Calculated properties

Compound; Symmetry; System; Theory; Result; experiment
V2Mo4Co4Si3; C2/m; -; the learned potential PET-OMATPES, at its own relaxed structure and not DFT's; "volume after relaxation with a machine learning potential 12.31 Å^3/atom; MLIP formation energy (MLIP-relaxed structures) -0.366 eV/atom; ΔE_MLIP vs. competing phases (all phases MLIP-relaxed) 30 meV/atom"; -
tetragonal Al₂FeO₄; I4₁/amd; -; r²SCAN+U+rVV10; formation energy -2.9 eV/atom; Al2FeO4 (Fd-3m): formation enthalpy = -470 kcal/mol (298 K)
triclinic VCuBiO₆; P1̄; -; r²SCAN+rVV10; volume per atom 12 Å^3/atom; -
monoclinic Cu₅Si₃; P2₁/m; -; DFT-r2SCAN; "volumetric mass density 6.11 g/cm³; E_hull (compound itself excluded from the hull) 57 meV/atom; cohesive energy Ec 4.19 eV/atom; density of states at the Fermi energy 0.22 per eV per atom"; -
tetragonal AlZn₃Sb₃; P4₂/nmc; -; r²SCAN+rVV10; volume per atom 26 Å^3/atom; -
orthorhombic CaCN₂; Pnnm; -; DFT-r2SCAN; net magnetization 0.0 μB/atom; -
tetragonal Cu₅Te₂F; P4/mmm; -; r²SCAN+rVV10; volume per atom 15 Å^3/atom; -
orthorhombic ZrCu₂O₄; Imma; -; DFT-r2SCAN; volume per atom 12 Å^3/atom; -
monoclinic VSr₂O₄F; P2₁/c; -; r²SCAN+rVV10; "volumetric mass density 4.19 g/cm³; E_hull (compound itself excluded from the hull) 21 meV/atom; cohesive energy Ec 6.01 eV/atom"; -
Si2BAs; P-4; -; HSE06 with spin-orbit coupling; "offset of the lowest direct bandgap above the fundamental bandgap (HSE06 hybrid functional with spin–orbit interaction) 0.00 eV; SOC-induced band gap narrowing (HSE06) 0.05 eV"; -
rhombohedral AlMn₃Hf₂; R3̄m; -; DFT-r2SCAN; "G-modulus 89 GPa; modulus of elasticity in tension 204 GPa"; -
orthorhombic Sc₂Ba₃P₄; Pnma; -; DFT-r2SCAN; volume per atom 31 Å^3/atom; -
monoclinic In₃LaO₆; P2₁/m; -; DFT-r2SCAN; net magnetization 0.0 μB/atom; -
AgScMoO5; Cmce; -; r²SCAN+rVV10; volume per atom 17 Å^3/atom; -
orthorhombic Zn₂Ca₃S₅; Pnma; compare: mixture; BEEF-vdW against the same mixture relaxed again; ΔE vs. competing-phase mixture (BEEF-vdW) 51 meV/atom; -
triclinic CrAlCoBSe₆; P1̄; -; r²SCAN+rVV10; calculated band gap 0.6 eV; -